Calculated properties

Compound, Space group, System, Functional, Remark, Result
beta-Si3N4, -, "Hf_Si–Si_N, charge 0, spin 1/2, on the N site with 3 Si at a mean 1.74 Å, about C1 symmetry, nucleus: N with 3 Si at 1.71 to 1.72 Å, 3.87 Å from the atom with the most spin", r2SCAN on HSE06 geometries, in a test radical the isotropic part was over 25% off the all-electron value, ¹⁴N isotropic hyperfine coupling constant 13.9 MHz; dipolar hyperfine coupling T of ¹⁴N (A∥ = A_iso + 2T) 1.28 MHz
W at the Σ7 (321)[-111] symmetric tilt grain boundary in fcc Rh, -, "substituting for Rh 3.4 Å from the boundary plane, one solute atom per 0.81 nm²", r2SCAN, this method missed its lab check, E_seg vs. substitutional solute in bulk Rh (E_seg < 0: segregation favored) 0.09 eV
fluorinated wurtzite ZnO(10-10) with 11.9 F per nm², -, "surface F atom (bonded to Zn; 2.4 Å below the adsorbate-free surface's top heavy atom) beside reacted SiCl4 (split into Cl3Si (on O) and Cl (on Zn)), θ = 0.75 nm⁻²", r2SCAN ΔSCF on r2SCAN+rVV10 geometries, "its lab check passed, but had no case like this; the surface is metastable, as it has a lower form; other products may be lower", "F 1s BE (vs. E_vac of the adsorbate-free surface, one-point calibration to experiment) 690.90 eV"
cubic Y2O3, Ia-3, "F on O's site next to Hf on Y's site, charge -1, spin 1/2, on the Y site with 6 O at a mean 2.28 Å, about C1 symmetry, nucleus: Y with 6 O at 2.23 to 2.36 Å, 3.76 Å from the atom with the most spin", DD-PBE0 on HSE06 geometries, -, N↑ − N↓ in the atom's Voronoi cell 0.117 electrons
clean InAs(001)(2×4)-β2, -, "reaction Si2H6(g) → SiH3* + SiH3* (dissociative adsorption; SiH3 goes to the In atom and SiH3 to the As atom) at a threefold atom at the trench's edge and the dimer atom that it bears (bare In and bare As), 2.96 nm² simulation cell", HSE06-D3(BJ)//r2SCAN+rVV10, not checked against measurements, "ΔE_ads before reaction (negative if bound) -0.80 eV; energy of reaction from isolated reactants to product, at the best site identified -1.22 eV"
amorphous InGaZnO4 generated with a cooling rate of 3 K/ps, -, "10 non-hydroxyl O atoms (those within 4 Å of the defect) at interstitial H (charge -1; as a hydroxyl; nearest metals Ga at 2.4 Å, Ga at 2.4 Å, Zn at 2.6 Å, Ga at 3.2 Å and Ga at 3.3 Å)", r2SCAN, "not checked against measurements; a learned potential made the glass; it may ionize in a larger cell; metals trap two of the electrons, and in HSE06 such forms are almost never as stable as charge +1; without the cell's charged background, about 0.2 eV higher per unit of positive charge", "average O 1s XPS binding-energy shift (initial-state approximation, referenced to the same atoms without the defect) 0.07 eV"
anatase cell of 16 TiO2 units in which dysprosium replaces 1 of the titanium atoms and fluorine replaces 1 of the oxygen atoms, -, "relaxed to zero stress, lowest-energy configuration sampled, SG P1, axes as in ideal anatase, a ≤ b", LDA, the same calculation in PBEsol on the r2SCAN+rVV10 structure missed its lab check; functionals give different space groups, optical dielectric constant ε_opt (E ∥ a) 6.34; ε_∞ along b 6.58; clamped-ion dielectric constant in the c direction 5.96
"SiH2I2* ⟶ SiHI2* + H* on a 19.1 nm⁻² Ir-precovered, Si-terminated IrSi(011) surface (b < a < c)", -, periodic surface cell of 1.57 square nanometres, rev-vdW-DF2, this method missed its lab check on clean surfaces' barriers; the surface itself rearranges; an adsorbed state may be short-lived; the saddle has no imaginary mode on a rigid slab, activation energy of the reverse reaction from the separately adsorbed products 2.14 eV
sapphire (Al2O3), -, "Sc_Al defect, q = -1, spin 1/2, defects at 1×10²⁶ m⁻³, phonon-electron scattering omitted, mean over crystal directions", HSE06 (partly with r2SCAN force constants) + T-matrix and Boltzmann transport, the same calculation in r2SCAN missed its lab check on dopants that give free carriers; the defect's scattering is probably a little low; leaves out scattering by the defect's spin or reorientation, lattice thermal conductivity at 300 K with a boundary scattering length of 20 nm 10.8 W/(m K); lattice thermal conductivity at 300 K with a boundary scattering length of 100 nm 16.9 W/(m K); lattice thermal conductivity at 300 K with a boundary scattering length of 1000 nm 24.4 W/(m K)
fluorite CaF2, -, "F_i–H_i, charge 0, C3v symmetry, atom: the defect's H, with 1 F and 3 Ca as neighbours", r2SCAN, -, Einstein wavenumber ν̃_E in the stiffest direction with the remaining atoms held fixed 2537 1/cm; Einstein wavenumber along the intermediate principal axis (all other atoms fixed) 1148 1/cm; lowest vibrational wavenumber from the single-atom partial Hessian (all other atoms frozen) 1147 1/cm
the reaction CH2CHCH* → CHCHCH* + H* on Al/Cu-terminated η2-CuAl(001) (axes b < c < a), -, -, rev-vdW-DF2, -, "stretched C-H bond length in the TS geometry (bond breaking) 1.73 Å; abs(ν_imag) at the TS, rigid slab 501 1/cm; transition-state net Bader charge of the adsorbate -1.99 e; E_ZPE(TS) − E_ZPE(IS) -0.18 eV"
the aqueous equilibrium [Fe(C2H8N2)2(H2O)2]³⁺ + C2H8N2 ⇌ [Fe(C2H8N2)3]³⁺ + 2 H2O, -, "ligand, in any protonation state: ethylenediamine", ωB97M-V/SMD//B3LYP-D4 with no outer waters, this method missed its lab check; the method's mean absolute error on like measurements is 9.3 log units, log stability constant (log₁₀ K) at 25 °C 19.0; ΔG° of reaction at 25 °C -108.5 kJ mol⁻¹